Calculated properties

## BaK2O4Pt (space group I-4m2, No. 119), Sb_Pt defect, 1 of 4 replaced
DFT-r2SCAN results
density of electronic states g(E) within roughly 0.4 eV on either side of the Fermi level: 0.708 states/eV per atom

## AgCa2Ga5 (space group P21/m, No. 11)
MS-B86bl results
density of electronic states g(E) within roughly 0.4 eV on either side of the Fermi level: 0.298 states/eV per atom

## Ti3Te (space group Pm-3n), neutral Te vacancy, 32-atom cell, Ti-rich
DFT-HSE06 results
remark: doubtful: it includes the strain energy of another functional's geometry
energy of formation: 3.1 eV

## Mo3Nb2Ti (space group Amm2, No. 38)
PET-MAD-S 1.6 (machine-learned potential) results
ΔEf: -0.1 eV/atom

## (11-20) BaLaTe2 surface (space group R-3m, No. 166), film 4.6 angstroms in thickness
DFT-HSE06 results
density of electronic states g(E) within roughly 0.2 eV on either side of the Fermi level: 0.723 states/eV per atom

## (0001) Ir surface (space group P63/mmc, No. 194), film 15.5 angstroms in thickness
DFT-HSE06 results
density of electronic states g(E) within roughly 0.2 eV on either side of the Fermi level: 0.978 states/eV per atom

## (10-11) AuCa4Pd2 surface (space group R-3m, No. 166), film 12.7 angstroms in thickness
DFT-HSE06 results
calculated band gap: 0.0 eV

## S4ScTa (space group P2/m, No. 10), atomically thin sheet, 3L
sX-LDA results
calculated band gap: 0.3 eV

## Al5CdCo6Si3 (space group P31m, No. 157), long dopant–dopant distance
HSE12s results
remark: doubtful: it includes the strain energy of another functional's geometry
defect pairing energy (negative when pairing is favourable): -0.206 eV

## (11-20) AgLaPb surface (space group P63mc, No. 186), film 7.3 angstroms in thickness
r2SCAN+SOC results
remark: doubtful: it includes the strain energy of another functional's geometry
specific surface energy: 1.0 J m⁻²

## Cu5La4Y (space group P4/mmm, No. 123), K_La defect (14-fold site), x_K = 12.5%
v2-sregTM results
density of electronic states g(E) within roughly 0.4 eV on either side of the Fermi level: 0.965 states/eV per atom

## Pd4In3Al (space group P4/mmm)
HISS results
remark: doubtful
density of electronic states g(E) within roughly 0.4 eV on either side of the Fermi level: 0.219 states/eV per atom

## (001) Ge4Ir surface (space group Ccce, No. 68), film 8.5 angstroms in thickness
r2SCAN+SOC results
calculated band gap: 0.0 eV

## (001) Ag2Au5In3 surface (space group C2/c, No. 15), film 5.2 angstroms in thickness
DFT-PBEsol results
vacuum work function: 4.4 eV

## (311) Te surface (space group Pm-3m, No. 221), film 9.5 angstroms in thickness
WC results
remark: doubtful: it includes the strain energy of another functional's geometry
specific surface energy: 0.3 J m⁻²

## (10-10) Al3FeLa3Si2 surface (space group P-62m, No. 189), film 18.3 angstroms in thickness
r2SCAN+rVV10 results
density of electronic states g(E) within roughly 0.2 eV on either side of the Fermi level: 0.447 states/eV per atom